Computed values

r²SCAN predicts that an O atom (bonded to 1 In and 3 Zn; 3.00 Å from the defect) at an O vacancy (charge +2; the missing O was bonded to 4 Zn; nearest metals Zn at 1.9 Å, Zn at 2.2 Å, Zn at 2.5 Å, Zn at 2.5 Å and Zn at 3.3 Å) in amorphous In-Zn mixed oxide with a molar In-to-Zn ratio of 1:5 (remark: not checked against measurements; a learned potential made the glass; without the cell's charged background, about 0.2 eV higher per unit of positive charge; with the core hole its sign may differ) has an initial-state O 1s binding energy relative to the average for oxygen in the defect-free film of 0.01 eV and an initial-state chemical shift of the O 1s XPS binding energy from the same atom's defect-free value of 0.15 eV. r²SCAN predicts that an O atom (bonded to 1 In and 2 Ga; to 1 In and 1 Ga without the defect; 2.64 Å from the defect) at interstitial H (charge -1; as H on metal; nearest metals Ga at 1.5 Å, Ga at 2.5 Å, Ga at 3.0 Å, Ga at 3.1 Å and Ga at 3.3 Å) in amorphous In-Ga oxide (In:Ga = 1:2) (remark: not checked against measurements; a learned potential made the glass; usually not the lowest form at this charge; without the cell's charged background, about 0.2 eV higher per unit of positive charge; with the core hole its sign may differ) has an initial-state O 1s binding energy relative to the average for oxygen in the defect-free film of -0.31 eV and an initial-state chemical shift of the O 1s XPS binding energy from the same atom's defect-free value of 0.17 eV. r²SCAN predicts that an O atom (bonded to 4 In; 3.52 Å from the defect) at interstitial H (charge +1; as a hydroxyl; nearest metals Ga at 2.4 Å, In at 2.6 Å, In at 2.8 Å, In at 2.9 Å and Zn at 3.2 Å) in In-Ga-Zn oxide (amorphous, 10:1:1 metal atomic ratio) (remark: not checked against measurements; a learned potential made the glass; includes a lasting rearrangement of the glass; without the cell's charged background, about 0.2 eV higher per unit of positive charge; with the core hole its sign may differ) has an initial-state O 1s binding energy relative to the average for oxygen in the defect-free film of -0.05 eV and an initial-state chemical shift of the O 1s XPS binding energy from the same atom's defect-free value of -0.13 eV. r²SCAN predicts that an O atom (bonded to 4 In; 3.42 Å from the defect) at interstitial H (charge -1; as H on metal; nearest metals In at 1.8 Å, In at 2.1 Å, In at 2.8 Å, In at 3.1 Å and In at 3.2 Å) in amorphous In-Zn mixed oxide with a molar In-to-Zn ratio of 5:1 (remark: not checked against measurements; a learned potential made the glass; usually not the lowest form at this charge; without the cell's charged background, about 0.2 eV higher per unit of positive charge; with the core hole its sign may differ) has an initial-state O 1s binding energy relative to the average for oxygen in the defect-free film of -0.24 eV and an initial-state chemical shift of the O 1s XPS binding energy from the same atom's defect-free value of -0.02 eV. r²SCAN gives an O atom (bonded to 1 In and 2 Ga; 3.53 Å from the defect) at an O vacancy (charge 0; the missing O was bonded to 1 In and 2 Ga; nearest metals Ga at 1.5 Å, In at 1.8 Å, Ga at 2.3 Å, Ga at 3.2 Å and Ga at 3.4 Å) in amorphous In-Ga mixed oxide with a molar In-to-Ga ratio of 1:5 (remark: not checked against measurements; a learned potential made the glass; with the core hole its sign may differ) an initial-state O 1s binding energy relative to the average for oxygen in the defect-free film of 0.22 eV and an initial-state chemical shift of the O 1s XPS binding energy from the same atom's defect-free value of 0.01 eV. r²SCAN gives an O atom (bonded to 3 In; 2.64 Å from the defect) at interstitial H (charge +1; as a hydroxyl; nearest metals In at 2.5 Å, In at 2.5 Å, In at 2.8 Å, In at 3.0 Å and In at 3.3 Å) in amorphous In-Ga-Zn oxide (In:Ga:Zn = 4:1:1) (remark: not checked against measurements; a learned potential made the glass; without the cell's charged background, about 0.2 eV higher per unit of positive charge; with the core hole its sign may differ) an initial-state O 1s binding energy relative to the average for oxygen in the defect-free film of -0.54 eV and an initial-state chemical shift of the O 1s XPS binding energy from the same atom's defect-free value of 0.12 eV. r²SCAN gives an O atom (bonded to 2 Ga and 1 Zn; 3.30 Å from the defect) at an O vacancy (charge 0; the missing O was bonded to 2 In and 2 Ga; nearest metals Ga at 1.8 Å, In at 1.9 Å, Ga at 2.4 Å, In at 2.6 Å and Ga at 3.4 Å) in low-density amorphous InGaZnO₄ (5.53 g/cm³) (remark: not checked against measurements; a learned potential made the glass; with the core hole its sign may differ) an initial-state O 1s binding energy relative to the average for oxygen in the defect-free film of -0.62 eV and an initial-state chemical shift of the O 1s XPS binding energy from the same atom's defect-free value of -0.27 eV. r²SCAN predicts that an O atom (bonded to 1 In, 1 Ga and 1 Zn; 2.93 Å from the defect) at an O vacancy holding one H (charge +1; as H on metal; the missing O was bonded to 1 In, 1 Ga and 2 Zn; nearest metals In at 2.0 Å, Zn at 2.1 Å, Zn at 2.3 Å, Ga at 2.5 Å and In at 3.6 Å) in In-Ga-Zn oxide (amorphous, 3:2:1 metal atomic ratio) (remark: not checked against measurements; a learned potential made the glass; includes a lasting rearrangement of the glass; without the cell's charged background, about 0.2 eV higher per unit of positive charge; with the core hole its sign may differ) has an initial-state O 1s binding energy relative to the average for oxygen in the defect-free film of -0.17 eV and an initial-state chemical shift of the O 1s XPS binding energy from the same atom's defect-free value of 0.03 eV. r²SCAN predicts that an O atom (bonded to 1 Ga and 2 Zn; 3.58 Å from the defect) at an O vacancy (charge +2; the missing O was bonded to 2 Ga and 1 Zn; nearest metals Ga at 1.6 Å, Ga at 2.0 Å, Zn at 2.4 Å, Ga at 3.3 Å and Zn at 3.3 Å) in In-Ga-Zn oxide (amorphous, 1:3:6 metal atomic ratio) (remark: not checked against measurements; a learned potential made the glass; includes a lasting rearrangement of the glass; without the cell's charged background, about 0.2 eV higher per unit of positive charge; with the core hole its sign may differ) has an initial-state O 1s binding energy relative to the average for oxygen in the defect-free film of -0.08 eV and an initial-state chemical shift of the O 1s XPS binding energy from the same atom's defect-free value of 0.10 eV. r²SCAN gives an O atom (bonded to 1 In, 1 Ga and 2 Zn; 3.55 Å from the defect) at interstitial H (charge -1; as a hydroxyl; nearest metals Ga at 2.4 Å, Zn at 2.5 Å, In at 2.6 Å, Zn at 2.8 Å and Zn at 2.8 Å) in In-Ga-Zn oxide (amorphous, 1:3:2 metal atomic ratio) (remark: not checked against measurements; a learned potential made the glass; metals trap two of the electrons, and in HSE06 such forms are almost never as stable as charge +1; without the cell's charged background, about 0.2 eV higher per unit of positive charge; with the core hole its sign may differ) an initial-state O 1s binding energy relative to the average for oxygen in the defect-free film of 0.13 eV and an initial-state chemical shift of the O 1s XPS binding energy from the same atom's defect-free value of 0.12 eV. r²SCAN predicts that an O atom (bonded to 2 Ga and 1 Zn; to 2 Ga and 2 Zn without the defect; 2.12 Å from the defect) at interstitial H (charge -1; as a hydroxyl; nearest metals Ga at 2.5 Å, Zn at 2.6 Å, Ga at 2.7 Å, Zn at 2.7 Å and Zn at 2.7 Å) in amorphous Ga-Zn mixed oxide with a molar Ga-to-Zn ratio of 1:2 (remark: not checked against measurements; a learned potential made the glass; metals trap two of the electrons, and in HSE06 such forms are almost never as stable as charge +1; without the cell's charged background, about 0.2 eV higher per unit of positive charge; with the core hole its sign may differ) has an initial-state O 1s binding energy relative to the average for oxygen in the defect-free film of 0.70 eV and an initial-state chemical shift of the O 1s XPS binding energy from the same atom's defect-free value of -0.53 eV. r²SCAN gives an O atom (bonded to 3 In and 1 Zn; 3.08 Å from the defect) at an O vacancy (charge +2; the missing O was bonded to 4 In; nearest metals In at 2.3 Å, In at 2.4 Å, In at 2.4 Å, Zn at 2.8 Å and In at 3.3 Å) in In-Ga-Zn oxide (amorphous, 1:1:2 metal atomic ratio) (remark: not checked against measurements; a learned potential made the glass; includes a lasting rearrangement of the glass; without the cell's charged background, about 0.2 eV higher per unit of positive charge; with the core hole its sign may differ) an initial-state O 1s binding energy relative to the average for oxygen in the defect-free film of 0.44 eV and an initial-state chemical shift of the O 1s XPS binding energy from the same atom's defect-free value of 0.19 eV. r²SCAN predicts that an O atom (bonded to 2 In and 2 Zn; to 3 In and 1 Zn without the defect; 1.80 Å from the defect) at an O vacancy (charge 0; the missing O was bonded to 1 In and 3 Zn; nearest metals Zn at 1.9 Å, In at 2.2 Å, Zn at 2.3 Å, Zn at 2.3 Å and In at 3.3 Å) in amorphous In-Zn mixed oxide with a molar In-to-Zn ratio of 2:1 (remark: not checked against measurements; a learned potential made the glass; includes a lasting rearrangement of the glass; with the core hole its sign may differ) has an initial-state O 1s binding energy relative to the average for oxygen in the defect-free film of 0.39 eV and an initial-state chemical shift of the O 1s XPS binding energy from the same atom's defect-free value of 0.16 eV. r²SCAN gives an O atom (bonded to 2 Ga and 1 Zn; 3.44 Å from the defect) at interstitial H (charge -1; as H on metal; nearest metals Ga at 1.6 Å, Zn at 1.9 Å, Ga at 3.0 Å, Ga at 3.3 Å and Ga at 3.6 Å) in amorphous Ga-Zn mixed oxide with a molar Ga-to-Zn ratio of 2:1 (remark: not checked against measurements; a learned potential made the glass; usually not the lowest form at this charge; includes a lasting rearrangement of the glass; without the cell's charged background, about 0.2 eV higher per unit of positive charge; with the core hole its sign may differ) an initial-state O 1s binding energy relative to the average for oxygen in the defect-free film of 0.25 eV and an initial-state chemical shift of the O 1s XPS binding energy from the same atom's defect-free value of 0.18 eV. r²SCAN gives an O atom (bonded to 3 Ga; 2.55 Å from the defect) at interstitial H (charge +1; as a hydroxyl; nearest metals Ga at 2.5 Å, Ga at 2.5 Å, Ga at 2.6 Å, Ga at 2.8 Å and Ga at 2.8 Å) in amorphous Ga₂O₃ (remark: not checked against measurements; a learned potential made the glass; without the cell's charged background, about 0.2 eV higher per unit of positive charge; with the core hole its sign may differ) an initial-state O 1s binding energy relative to the average for oxygen in the defect-free film of 0.36 eV and an initial-state chemical shift of the O 1s XPS binding energy from the same atom's defect-free value of 0.15 eV. r²SCAN predicts that an O atom (bonded to 1 In, 1 Ga and 2 Zn; 3.02 Å from the defect) at an O vacancy holding one H (charge -1; as H on metal; the missing O was bonded to 1 In and 3 Zn; nearest metals Zn at 2.0 Å, Zn at 2.2 Å, In at 2.2 Å, Zn at 2.4 Å and Zn at 3.2 Å) in In-Ga-Zn oxide (amorphous, 2:1:3 metal atomic ratio) (remark: not checked against measurements; a learned potential made the glass; it may ionize in a larger cell; metals trap two of the electrons, and in HSE06 such forms are almost never as stable as charge +1; without the cell's charged background, about 0.2 eV higher per unit of positive charge; with the core hole its sign may differ) has an initial-state O 1s binding energy relative to the average for oxygen in the defect-free film of 0.53 eV and an initial-state chemical shift of the O 1s XPS binding energy from the same atom's defect-free value of 0.09 eV. r²SCAN gives an O atom (bonded to 1 In and 3 Zn; 3.81 Å from the defect) at an O vacancy holding two H (charge +2; as one H on metal and a hydroxyl; the missing O was bonded to 3 In and 1 Zn; nearest metals Zn at 1.7 Å, In at 2.0 Å, In at 2.6 Å, In at 3.0 Å and In at 3.6 Å) in amorphous In-Zn mixed oxide with a molar In-to-Zn ratio of 1:3 (remark: not checked against measurements; a learned potential made the glass; without the cell's charged background, about 0.2 eV higher per unit of positive charge; with the core hole its sign may differ) an initial-state O 1s binding energy relative to the average for oxygen in the defect-free film of -0.29 eV and an initial-state chemical shift of the O 1s XPS binding energy from the same atom's defect-free value of -0.03 eV. r²SCAN gives an O atom (bonded to 1 In and 3 Zn; 3.97 Å from the defect) at interstitial H (charge -1; as H on metal; nearest metals Zn at 1.6 Å, In at 1.9 Å, Zn at 2.2 Å, In at 3.2 Å and In at 3.2 Å) in amorphous In-Zn oxide (In:Zn = 1:1) (remark: not checked against measurements; a learned potential made the glass; usually not the lowest form at this charge; without the cell's charged background, about 0.2 eV higher per unit of positive charge; with the core hole its sign may differ) an initial-state O 1s binding energy relative to the average for oxygen in the defect-free film of 0.46 eV and an initial-state chemical shift of the O 1s XPS binding energy from the same atom's defect-free value of -0.04 eV. r²SCAN gives an O atom (neighbours Zn at 1.92 Å (which has 4 O), Zn at 1.96 Å (4 O), Zn at 2.08 Å (3 O), In at 2.16 Å (6 O); 2.92 Å from the defect) at an O vacancy holding one H (charge -1; as H on metal; the missing O was bonded to 1 In, 1 Ga and 2 Zn; nearest metals Ga at 1.5 Å, Zn at 1.9 Å, In at 2.0 Å, Zn at 2.7 Å and Zn at 2.8 Å) in amorphous In-Ga-Zn oxide (In:Ga:Zn = 5:1:6) (remark: not checked against measurements; a learned potential made the glass; it may ionize in a larger cell; metals trap two of the electrons, and in HSE06 such forms are almost never as stable as charge +1; without the cell's charged background, about 0.2 eV higher per unit of positive charge; with the core hole its sign may differ) an initial-state O 1s binding energy relative to the average for oxygen in the defect-free film of 0.34 eV and an initial-state chemical shift of the O 1s XPS binding energy from the same atom's defect-free value of 0.63 eV. r²SCAN gives an O atom (bonded to 2 Ga and 1 Zn; 2.69 Å from the defect) at an O vacancy (charge 0; the missing O was bonded to 3 Ga; nearest metals Ga at 1.5 Å, Ga at 1.7 Å, Ga at 2.4 Å, Ga at 3.1 Å and Ga at 3.4 Å) in amorphous Ga-Zn mixed oxide with a molar Ga-to-Zn ratio of 5:1 (remark: not checked against measurements; a learned potential made the glass; with the core hole its sign may differ) an initial-state O 1s binding energy relative to the average for oxygen in the defect-free film of -0.28 eV and an initial-state chemical shift of the O 1s XPS binding energy from the same atom's defect-free value of -0.06 eV. r²SCAN gives an O atom (bonded to 3 In; 2.71 Å from the defect) at an O vacancy holding two H (charge 0; as two H on metals; the missing O was bonded to 2 In and 2 Zn; nearest metals In at 2.1 Å, Zn at 2.3 Å, In at 2.4 Å, Zn at 2.6 Å and Zn at 3.7 Å) in In-Ga-Zn oxide (amorphous, 5:1:3 metal atomic ratio) (remark: not checked against measurements; a learned potential made the glass; with the core hole its sign may differ) an initial-state O 1s binding energy relative to the average for oxygen in the defect-free film of -0.61 eV and an initial-state chemical shift of the O 1s XPS binding energy from the same atom's defect-free value of -0.08 eV. r²SCAN gives an O atom (bonded to 2 In and 1 Ga; 3.99 Å from the defect) at interstitial H (charge +1; as a hydroxyl; nearest metals In at 2.4 Å, Ga at 2.4 Å, Ga at 2.5 Å, In at 2.6 Å and In at 3.8 Å) in amorphous In-Ga mixed oxide with a molar In-to-Ga ratio of 1:1 (remark: not checked against measurements; a learned potential made the glass; without the cell's charged background, about 0.2 eV higher per unit of positive charge; with the core hole its sign may differ) an initial-state O 1s binding energy relative to the average for oxygen in the defect-free film of 0.57 eV and an initial-state chemical shift of the O 1s XPS binding energy from the same atom's defect-free value of 0.04 eV. r²SCAN predicts that an O atom (bonded to 4 In; 3.15 Å from the defect) at interstitial H (charge -1; as a hydroxyl; nearest metals Ga at 2.3 Å, In at 2.4 Å, In at 2.5 Å, In at 2.7 Å and In at 2.8 Å) in amorphous In-Ga mixed oxide with a molar In-to-Ga ratio of 2:1 (remark: not checked against measurements; a learned potential made the glass; it may ionize in a larger cell; metals trap two of the electrons, and in HSE06 such forms are almost never as stable as charge +1; without the cell's charged background, about 0.2 eV higher per unit of positive charge; with the core hole its sign may differ) has an initial-state O 1s binding energy relative to the average for oxygen in the defect-free film of -0.22 eV and an initial-state chemical shift of the O 1s XPS binding energy from the same atom's defect-free value of -0.12 eV. r²SCAN predicts that an O atom (bonded to 2 Ga and 1 Zn; 3.66 Å from the defect) at interstitial H (charge +1; as a hydroxyl; nearest metals Ga at 2.4 Å, Ga at 2.5 Å, Zn at 2.8 Å, Zn at 2.8 Å and Ga at 3.0 Å) in amorphous Ga-Zn oxide (Ga:Zn = 1:1) (remark: not checked against measurements; a learned potential made the glass; without the cell's charged background, about 0.2 eV higher per unit of positive charge; with the core hole its sign may differ) has an initial-state O 1s binding energy relative to the average for oxygen in the defect-free film of 0.44 eV and an initial-state chemical shift of the O 1s XPS binding energy from the same atom's defect-free value of 0.24 eV.